DFT results

Q: What does r²SCAN+rVV10 with HSE06 band edges give for a Hᵢ center in ZnTmCsTe₃ (space group Cmcm) (at the allowed chemical potentials that minimize its formation energy) (remark: further charges may be stable)?
A: The formation energy with Fermi level at valence band top (charge +1) is 1.19 eV and the formation energy with Fermi level at valence band top (charge -1) is 2.98 eV.

Q: What does r²SCAN+rVV10 give for the Sb_Te + Te_Sb antisite pair in Ni₂SbTe₂ (space group P6₃/mmc) (charge: 0)?
A: The energy to exchange two nearby atoms is 0.76 eV.